We ran r2SCAN+rVV10 on La4AuSeS2 (space group P2/m, No. 10) and found that its real relative permittivity (n² − k²) at 633 nm is -3.7 and its ε″(633 nm) is 4.8. When Pd3Pt2Au3 (space group Immm, No. 71) is calculated with DFT (r2SCAN), the real relative permittivity (n² − k²) at 633 nm is -13 and the ε″(633 nm) is 18. When Ti4MoFe3 (space group P4/mmm, No. 123) is calculated with DFT (r2SCAN), the real relative permittivity (n² − k²) at 633 nm is 10 and the ε″(633 nm) is 38. We ran DFT (r2SCAN) on Sc5CO5 (space group C2/m, No. 12) and found that its real relative permittivity (n² − k²) at 633 nm is 2.8 and its ε″(633 nm) is 1.1.